With r²SCAN, we obtain for monoclinic Sc1 W5 [C2/m] a volume of 16.5 Å³/atom.
With GFN1-xTB (tight binding), we obtain for trigonal Ga4 N1 P3 [P3m1] (at 3 GPa) a volume of 19.6 Å³/atom.